Calculated properties

Within PBEsol, Al3Sc4N7 (space group Immm) (-1.2% biaxial strain parallel to (001)) is found to have a direction-averaged hole mass mh (harmonic mean) of 0.418 m₀, an energy difference ΔE with respect to the unstrained lattice of 4.989 meV atom⁻¹ and a ⟨σ∥⟩ (tension positive) of -6.542 GPa. Within PBE, Ta2LiNaO4 (space group P-3m1) is found to have a direction-averaged hole mass mh (harmonic mean) of 0.683 m₀, a G_VRH of 103.8 GPa, an E_Hill of 255.6 GPa, a C11 of 418.2 GPa and a C12 of 106.8 GPa. Within PBEsol, WTeMoO9 (space group P3m1) ([0001]–[1-100] shear strain: +4.5%) (remark: doubtful) is found to have a direction-averaged hole mass mh (harmonic mean) of 1.622 m₀. Within GFN1-xTB (tight binding), GeSi2N4 (space group P21/m) (under uniaxial strain of +1% in the [001] direction, other dimensions fixed) is found to have a direction-averaged hole mass mh (harmonic mean) of 2.129 m₀, an energy difference ΔE with respect to the unstrained lattice of 1.037 meV atom⁻¹ and a stress along the uniaxial loading direction (positive for tension) of 2.795 GPa. As measured, unstrained TlCl (phase not stated) has a hole mass of 0.58 m_e (longitudinal, polaron mass, 100 ellipsoid, at 5 K or lower, cyclotron resonance). TlCl (space group Cmcm) (-0.5% biaxial strain parallel to (100)) was studied in PBEsol, where its direction-averaged hole mass mh (harmonic mean) equals 0.453 m₀, its energy difference ΔE with respect to the unstrained lattice equals 0.184 meV atom⁻¹ and its ⟨σ∥⟩ (tension positive) equals -0.158 GPa. TiZr2Pb3O9 (space group Pm) was studied in PBE, where its direction-averaged hole mass mh (harmonic mean) equals 0.587 m₀. AlGa3As3P (space group Amm2) was studied in r2SCAN, where its direction-averaged hole mass mh (harmonic mean) equals 0.185 m₀. cubic K2SiF6 (space group Fm-3m) was studied in LDA (remark: doubtful), where its direction-averaged hole mass mh (harmonic mean) equals 3.891 m₀. SnPbO3 (space group P4mm) was studied in PBEsol (remark: doubtful), where its direction-averaged hole mass mh (harmonic mean) equals 1.718 m₀. Within LDA, MoWS4 (space group R3m) (+2% biaxial strain parallel to (0001)) is found to have a direction-averaged hole mass mh (harmonic mean) of 0.574 m₀. Ta2O5 (space group Cmmm) (+2.4% biaxial strain parallel to (010)) was studied in GLLB-SC (remark: doubtful), where its direction-averaged hole mass mh (harmonic mean) equals 2.143 m₀. SnSi4Ge5 (space group I-4) (-0.8% uniaxial strain parallel to [001]) was studied in r2SCAN, where its direction-averaged hole mass mh (harmonic mean) equals 0.172 m₀, its energy difference ΔE with respect to the unstrained lattice equals 0.532 meV atom⁻¹ and its stress along the uniaxial loading direction (positive for tension) equals -0.864 GPa.